DFT results

DFT-HSE06 run on interstitial O near the interface of SiO2 on the polar faces of Al0.25Ga0.75N, 0.5 Å into the amorphous SiO2 from interface 2, the N face, (000-1), of Al0.25Ga0.75N against SiO2, bonded to 1 Ga + 1 Si at charge +2, bonded to 1 Ga + 1 Si at charge -2 (remark: one site in one model; a metastable level; the defect moves or rebonds away from this site; its depth differs with its charge; this method missed its lab check) finished: defect transition level (0/-1) above EV of Al₀.₂₅Ga₀.₇₅N = 3.60 eV, (0/-1) charge transition level below the CBM of Al₀.₂₅Ga₀.₇₅N = 0.12 eV, thermodynamic transition level ε(0/-1) relative to the valence band maximum of amorphous SiO₂ = 4.45 eV, CTL (0/-1) depth below the a-SiO₂ CBM = 3.02 eV
HISS run on nitrogen dangling bond with three Ga neighbours plus an added Cl atom, near the interface of Si₃N₄ grown on the polar faces of Al₀.₂₅Ga₀.₇₅N, 1.0 Å into the Al0.25Ga0.75N from interface 2, the N face, (000-1), of Al0.25Ga0.75N against Si3N4 (remark: one site in one model; a metastable level in HSE06; a lower structure may be missing; the passivant also bonds to other atoms; the passivant doesn't stay bonded at the defect; the defect moves or rebonds away from this site; the same calculation in HSE06 missed its lab check) finished: defect transition level (0/-1) above EV of Al₀.₂₅Ga₀.₇₅N = 2.72 eV
HISS run on interstitial O near the interface of Al2O3 on Al0.25Ga0.75N(0001), 0.9 Å into the amorphous Al2O3 from interface 1, the Ga face, (0001), of Al0.25Ga0.75N against Al2O3, bonded to 3 Al at charge +1, bonded to 3 Al at charge -2 (remark: one site in one model; the defect moves or rebonds away from this site; its depth differs with its charge; the same calculation in HSE06 missed its lab check) finished: defect transition level (+1/0) above EV of Al₀.₂₅Ga₀.₇₅N = 0.72 eV